* (101) surface of α-cristobalite SiO2 with a single-silanol density of 4.9 nm⁻², C atom (in CH3; bonded to 3 H, and to Si of the surface) of reacted GaMe (split into GaHO (with OH from the slab, with no bond to the surface) and CH3 (on Si)), coverage 0.61 × 10¹⁴ cm⁻²: HSE06 ΔSCF on r2SCAN+rVV10 geometries (remark: its lab check passed, but had no case like this; other products may be lower) C 1s XPS peak position on a binding-energy scale zeroed at the adsorbate-free surface's vacuum level and calibrated with one measured line 289.81 eV
* gas-phase As(NH2)3 fragmentation yielding As(NH2)2 and NH2: ωB97M-V//ωB97X-D3(BJ) (remark: not checked against measurements) bond strength (BDE, 0 K) 2.99 eV
* gaseous Sb(NH2), name: amidoantimony: ωB97X-D3(BJ) (remark: a ground state's spin is unsure) interatomic distance d(Sb-N) 2.020 angstrom
* amorphous In-Ga-Zn-O (In:Ga:Zn = 3:1:2), O atom (bonded to 3 In and 1 Zn; 3.45 Å from the defect) at an O vacancy (charge +2; the missing O was bonded to 2 In and 1 Zn; nearest metals Zn at 2.0 Å, In at 2.3 Å, In at 2.6 Å, Ga at 3.2 Å and Zn at 3.3 Å): HSE06 on r2SCAN geometries (remark: such values missed their lab check; a learned potential made the glass) NQCC C_Q for ¹⁷O 4.57 MHz